S-for-anion substituted Pca21 HfO2, 6.25% of the anion sites, zero external stress, Hf32O60S4 periodic cell, one domain, index 1 for the long axis and 3 for the polar axis, pointing along P relative to fluorite
functional: LDA
remark: not checked against measurements
elastic constant C11: 390 GPa
elastic constant C22: 353 GPa
elastic constant C33: 343 GPa
elastic constant C23: 135 GPa
elastic constant C13: 126 GPa
elastic constant C12: 192 GPa

wurtzite-structure ZnO with 8.33% of its cation sites occupied by Cd, film orientation (0001), +3% biaxial strain, single quasi-random Zn44Cd4O48 supercell, mono-domain
functional: PBEsol
remark: not checked against measurements; the gap is narrow, which makes responses unsure
elastic constant C11: 186 GPa
elastic constant C12: 105 GPa
elastic constant C13: 97 GPa
elastic constant C33: 149 GPa
elastic constant C44: 39 GPa

Pca2₁ HfO2 with 6.25% Li on cation sites, compensated by vacancies on 4.69% of O sites, mechanically free, single Hf30Li2O61 SQS, monodomain, long axis as 1, polarization as 3, sign of P taken from the fluorite reference
functional: r²SCAN+rVV10
remark: not checked against measurements
elastic constant C11: 306 GPa
elastic constant C22: 384 GPa
elastic constant C33: 400 GPa
elastic constant C23: 130 GPa
elastic constant C13: 105 GPa
elastic constant C12: 137 GPa

Se-for-anion substituted Pca21 HfO2, 1.56% of the anion sites, zero external stress, Hf32O63Se periodic cell, one domain, index 1 for the long axis and 3 for the polar axis, pointing along P relative to fluorite
functional: HSE06
remark: not checked against measurements
elastic constant C11: 365 GPa
elastic constant C22: 402 GPa
elastic constant C33: 392 GPa
elastic constant C23: 129 GPa
elastic constant C13: 100 GPa
elastic constant C12: 142 GPa

polar Pca2₁ phase of HfO2 with 9.38 cat.% Al and 9.38 cat.% V, mechanically free, single Hf26Al3V3O64 SQS, monodomain, long axis as 1, polarization as 3, sign of P taken from the fluorite reference
functional: PBEsol
remark: not checked against measurements
elastic constant C11: 249 GPa
elastic constant C22: 334 GPa
elastic constant C33: 334 GPa
elastic constant C23: 123 GPa
elastic constant C13: 76 GPa
elastic constant C12: 97 GPa

polar Pca2₁ phase of HfO2 with 12.5 cat.% Al and 6.25 cat.% Mo, mechanically free, single Hf26Al4Mo2O64 SQS, monodomain, long axis as 1, polarization as 3, sign of P taken from the fluorite reference
functional: PBEsol
remark: not checked against measurements
elastic constant C11: 246 GPa
elastic constant C22: 333 GPa
elastic constant C33: 355 GPa
elastic constant C23: 109 GPa
elastic constant C13: 66 GPa
elastic constant C12: 91 GPa

polar orthorhombic (Pca21) ZrO2 with N on 1.56% of the anion sites and H on 1.56% of the anion sites, stress-free, Zr32O62NH cell, single domain, axis 1 the long one and 3 along the polarization as counted from fluorite
functional: r²SCAN+rVV10
remark: not checked against measurements
elastic constant C11: 380 GPa
elastic constant C22: 386 GPa
elastic constant C33: 380 GPa
elastic constant C23: 128 GPa
elastic constant C13: 113 GPa
elastic constant C12: 147 GPa

Pca2₁ ZrO2 with 12.5% Sc on cation sites, compensated by vacancies on 3.12% of O sites, (001) film, +2% biaxial strain, Zr28Sc4O62 SQS cell, single domain, axis 1 = long axis, axis 3 ∥ P (fluorite reference)
functional: r²SCAN
remark: not checked against measurements; the polar phase is strongly distorted
elastic constant C11: 206 GPa
elastic constant C22: 331 GPa
elastic constant C33: 349 GPa
elastic constant C23: 101 GPa
elastic constant C13: 60 GPa
elastic constant C12: 52 GPa